DFT results

When ZnBaF4 (space group Cmc2_1, orthorhombic) is calculated with r²SCAN, the vibrational free energy (50 K) is 40 meV/atom, the vibrational free energy (100 K) is 36 meV/atom, the vibrational free energy (200 K) is 20 meV/atom, the vibrational free energy (298 K) is -6 meV/atom, the vibrational free energy (600 K) is -127 meV/atom and the vibrational free energy (1000 K) is -346 meV/atom.
We ran r²SCAN on Te2O5 (space group P2_1, monoclinic) and found that its vibrational free energy (50 K) is 71 meV/atom, its vibrational free energy (100 K) is 70 meV/atom, its vibrational free energy (200 K) is 61 meV/atom, its vibrational free energy (298 K) is 45 meV/atom, its vibrational free energy (600 K) is -39 meV/atom and its vibrational free energy (1000 K) is -205 meV/atom.
When 2H-InAgO2 (space group P6_3/mmc, hexagonal) is calculated with r²SCAN, the vibrational free energy (50 K) is 53 meV/atom, the vibrational free energy (100 K) is 50 meV/atom, the vibrational free energy (200 K) is 35 meV/atom, the vibrational free energy (298 K) is 12 meV/atom, the vibrational free energy (600 K) is -97 meV/atom and the vibrational free energy (1000 K) is -298 meV/atom.
We ran r²SCAN on chalcopyrite MgSiAs2 (space group I-42d, tetragonal) and found that its vibrational free energy (50 K) is 42 meV/atom, its vibrational free energy (100 K) is 39 meV/atom, its vibrational free energy (200 K) is 24 meV/atom, its vibrational free energy (298 K) is -1 meV/atom, its vibrational free energy (600 K) is -117 meV/atom and its vibrational free energy (1000 K) is -330 meV/atom.
When W2NCl8 (space group P-1) is calculated with r2SCAN+U+rVV10, the vibrational free energy (50 K) is 38 meV/atom, the vibrational free energy (100 K) is 34 meV/atom, the vibrational free energy (200 K) is 15 meV/atom, the vibrational free energy (298 K) is -15 meV/atom, the vibrational free energy (600 K) is -145 meV/atom and the vibrational free energy (1000 K) is -376 meV/atom.
We ran r2SCAN+rVV10 on CaPO3F·2H2O (space group P-1, triclinic) and found that its vibrational free energy (50 K) is 158 meV/atom, its vibrational free energy (100 K) is 157 meV/atom, its vibrational free energy (200 K) is 150 meV/atom, its vibrational free energy (298 K) is 137 meV/atom, its vibrational free energy (600 K) is 71 meV/atom and its vibrational free energy (1000 K) is -62 meV/atom.
When SnIn4Se8 (space group R3m, rhombohedral) is calculated with r2SCAN+rVV10, the vibrational free energy (50 K) is 23 meV/atom, the vibrational free energy (100 K) is 17 meV/atom, the vibrational free energy (200 K) is -8 meV/atom, the vibrational free energy (298 K) is -45 meV/atom, the vibrational free energy (600 K) is -201 meV/atom and the vibrational free energy (1000 K) is -467 meV/atom.
We ran r2SCAN+U on CoZnF4 (space group P2_1/c, monoclinic) and found that its vibrational free energy (50 K) is 49 meV/atom, its vibrational free energy (100 K) is 47 meV/atom, its vibrational free energy (200 K) is 35 meV/atom, its vibrational free energy (298 K) is 14 meV/atom, its vibrational free energy (600 K) is -89 meV/atom and its vibrational free energy (1000 K) is -283 meV/atom.
We ran r2SCAN+U on PdMnAsO6 (space group C2/c, monoclinic) and found that its vibrational free energy (50 K) is 78 meV/atom, its vibrational free energy (100 K) is 77 meV/atom, its vibrational free energy (200 K) is 71 meV/atom, its vibrational free energy (298 K) is 59 meV/atom, its vibrational free energy (600 K) is -12 meV/atom and its vibrational free energy (1000 K) is -160 meV/atom.
When CsAgO (space group I4/mmm) is calculated with r2SCAN+rVV10, the vibrational free energy (50 K) is 32 meV/atom, the vibrational free energy (100 K) is 25 meV/atom, the vibrational free energy (200 K) is -1 meV/atom, the vibrational free energy (298 K) is -38 meV/atom, the vibrational free energy (600 K) is -191 meV/atom and the vibrational free energy (1000 K) is -453 meV/atom.
We ran r2SCAN+rVV10 on hexagonal graphite (C) and found that its vibrational free energy (50 K) is 174 meV/atom, its vibrational free energy (100 K) is 174 meV/atom, its vibrational free energy (200 K) is 172 meV/atom, its vibrational free energy (298 K) is 168 meV/atom, its vibrational free energy (600 K) is 137 meV/atom and its vibrational free energy (1000 K) is 56 meV/atom.
We ran r²SCAN on Mo2ScCsO8 (space group P-3m1, trigonal) and found that its vibrational free energy (50 K) is 65 meV/atom, its vibrational free energy (100 K) is 62 meV/atom, its vibrational free energy (200 K) is 47 meV/atom, its vibrational free energy (298 K) is 24 meV/atom, its vibrational free energy (600 K) is -82 meV/atom and its vibrational free energy (1000 K) is -277 meV/atom.
We ran r2SCAN+rVV10 on Ba2YInTe5 (space group Cmc21) and found that its vibrational free energy (50 K) is 16 meV/atom, its vibrational free energy (100 K) is 8 meV/atom, its vibrational free energy (200 K) is -24 meV/atom, its vibrational free energy (298 K) is -67 meV/atom, its vibrational free energy (600 K) is -244 meV/atom and its vibrational free energy (1000 K) is -540 meV/atom.
We ran r2SCAN+rVV10 on CuRbCl3 (space group C2/c, monoclinic) and found that its vibrational free energy (50 K) is 25 meV/atom, its vibrational free energy (100 K) is 19 meV/atom, its vibrational free energy (200 K) is -6 meV/atom, its vibrational free energy (298 K) is -42 meV/atom, its vibrational free energy (600 K) is -197 meV/atom and its vibrational free energy (1000 K) is -461 meV/atom.
We ran r2SCAN+U on sarcopside-type Ni3P2O8 and found that its vibrational free energy (50 K) is 88 meV/atom, its vibrational free energy (100 K) is 87 meV/atom, its vibrational free energy (200 K) is 80 meV/atom, its vibrational free energy (298 K) is 68 meV/atom, its vibrational free energy (600 K) is -4 meV/atom and its vibrational free energy (1000 K) is -150 meV/atom.
We ran r2SCAN+rVV10 on NiPS3 (space group R-3) and found that its vibrational free energy (50 K) is 50 meV/atom, its vibrational free energy (100 K) is 48 meV/atom, its vibrational free energy (200 K) is 36 meV/atom, its vibrational free energy (298 K) is 15 meV/atom, its vibrational free energy (600 K) is -89 meV/atom and its vibrational free energy (1000 K) is -284 meV/atom.
When Bi2MgTiO6 (space group R3) is calculated with r²SCAN, the vibrational free energy (50 K) is 59 meV/atom, the vibrational free energy (100 K) is 56 meV/atom, the vibrational free energy (200 K) is 45 meV/atom, the vibrational free energy (298 K) is 25 meV/atom, the vibrational free energy (600 K) is -71 meV/atom and the vibrational free energy (1000 K) is -256 meV/atom.
We ran r²SCAN on MnGa2AlS6 (space group C2/c) and found that its vibrational free energy (50 K) is 43 meV/atom, its vibrational free energy (100 K) is 41 meV/atom, its vibrational free energy (200 K) is 27 meV/atom, its vibrational free energy (298 K) is 4 meV/atom, its vibrational free energy (600 K) is -108 meV/atom and its vibrational free energy (1000 K) is -314 meV/atom.
When CoAuS2 (space group R-3m) is calculated with r²SCAN, the vibrational free energy (50 K) is 47 meV/atom, the vibrational free energy (100 K) is 43 meV/atom, the vibrational free energy (200 K) is 28 meV/atom, the vibrational free energy (298 K) is 4 meV/atom, the vibrational free energy (600 K) is -110 meV/atom and the vibrational free energy (1000 K) is -318 meV/atom.
When LaNb(PO4)2(SO4) (space group Cc) is calculated with r²SCAN, the vibrational free energy (50 K) is 90 meV/atom, the vibrational free energy (100 K) is 88 meV/atom, the vibrational free energy (200 K) is 78 meV/atom, the vibrational free energy (298 K) is 62 meV/atom, the vibrational free energy (600 K) is -18 meV/atom and the vibrational free energy (1000 K) is -177 meV/atom.
When InSiTe (space group R-3m) is calculated with r2SCAN+rVV10, the vibrational free energy (50 K) is 31 meV/atom, the vibrational free energy (100 K) is 25 meV/atom, the vibrational free energy (200 K) is 2 meV/atom, the vibrational free energy (298 K) is -31 meV/atom, the vibrational free energy (600 K) is -176 meV/atom and the vibrational free energy (1000 K) is -428 meV/atom.
We ran r2SCAN+rVV10 on BPS4 (space group I222, orthorhombic) and found that its vibrational free energy (50 K) is 64 meV/atom, its vibrational free energy (100 K) is 61 meV/atom, its vibrational free energy (200 K) is 48 meV/atom, its vibrational free energy (298 K) is 28 meV/atom, its vibrational free energy (600 K) is -69 meV/atom and its vibrational free energy (1000 K) is -254 meV/atom.
When A15 Mo3Si (space group Pm-3n, cubic) is calculated with r²SCAN, the vibrational free energy (50 K) is 43 meV/atom, the vibrational free energy (100 K) is 41 meV/atom, the vibrational free energy (200 K) is 29 meV/atom, the vibrational free energy (298 K) is 8 meV/atom, the vibrational free energy (600 K) is -99 meV/atom and the vibrational free energy (1000 K) is -299 meV/atom.
We ran r2SCAN+U on VAlGaF6 (space group P312, trigonal) and found that its vibrational free energy (50 K) is 54 meV/atom, its vibrational free energy (100 K) is 51 meV/atom, its vibrational free energy (200 K) is 37 meV/atom, its vibrational free energy (298 K) is 15 meV/atom, its vibrational free energy (600 K) is -90 meV/atom and its vibrational free energy (1000 K) is -287 meV/atom.
When ZnAs (space group Pbca) is calculated with r²SCAN, the vibrational free energy (50 K) is 27 meV/atom, the vibrational free energy (100 K) is 23 meV/atom, the vibrational free energy (200 K) is 1 meV/atom, the vibrational free energy (298 K) is -31 meV/atom, the vibrational free energy (600 K) is -174 meV/atom and the vibrational free energy (1000 K) is -423 meV/atom.
We ran r²SCAN on SrSb2O6 (space group P6_3/mcm, hexagonal) and found that its vibrational free energy (50 K) is 70 meV/atom, its vibrational free energy (100 K) is 68 meV/atom, its vibrational free energy (200 K) is 59 meV/atom, its vibrational free energy (298 K) is 43 meV/atom, its vibrational free energy (600 K) is -42 meV/atom and its vibrational free energy (1000 K) is -209 meV/atom.
When ZrBaNaF7 (space group Pnma, orthorhombic) is calculated with r²SCAN, the vibrational free energy (50 K) is 46 meV/atom, the vibrational free energy (100 K) is 44 meV/atom, the vibrational free energy (200 K) is 30 meV/atom, the vibrational free energy (298 K) is 7 meV/atom, the vibrational free energy (600 K) is -103 meV/atom and the vibrational free energy (1000 K) is -307 meV/atom.
When C6H6N2O8U (space group Pc, monoclinic) is calculated with r2SCAN+rVV10, the vibrational free energy (50 K) is 167 meV/atom, the vibrational free energy (100 K) is 165 meV/atom, the vibrational free energy (200 K) is 158 meV/atom, the vibrational free energy (298 K) is 147 meV/atom, the vibrational free energy (600 K) is 88 meV/atom and the vibrational free energy (1000 K) is -33 meV/atom.
When β-AuSe (space group C2/m, monoclinic) is calculated with r2SCAN+rVV10, the vibrational free energy (50 K) is 23 meV/atom, the vibrational free energy (100 K) is 15 meV/atom, the vibrational free energy (200 K) is -13 meV/atom, the vibrational free energy (298 K) is -52 meV/atom, the vibrational free energy (600 K) is -215 meV/atom and the vibrational free energy (1000 K) is -492 meV/atom.
We ran r²SCAN on GaZnAgS3 (space group Cm, monoclinic) and found that its vibrational free energy (50 K) is 36 meV/atom, its vibrational free energy (100 K) is 32 meV/atom, its vibrational free energy (200 K) is 13 meV/atom, its vibrational free energy (298 K) is -17 meV/atom, its vibrational free energy (600 K) is -148 meV/atom and its vibrational free energy (1000 K) is -380 meV/atom.
When ordered W0.5Mo0.5TeSe (space group P-6m2, hexagonal) is calculated with r2SCAN+rVV10, the vibrational free energy (50 K) is 32 meV/atom, the vibrational free energy (100 K) is 28 meV/atom, the vibrational free energy (200 K) is 10 meV/atom, the vibrational free energy (298 K) is -19 meV/atom, the vibrational free energy (600 K) is -151 meV/atom and the vibrational free energy (1000 K) is -386 meV/atom.
We ran r2SCAN+U on FeSrSbO5 (space group C2/c, monoclinic) and found that its vibrational free energy (50 K) is 66 meV/atom, its vibrational free energy (100 K) is 64 meV/atom, its vibrational free energy (200 K) is 55 meV/atom, its vibrational free energy (298 K) is 37 meV/atom, its vibrational free energy (600 K) is -51 meV/atom and its vibrational free energy (1000 K) is -224 meV/atom.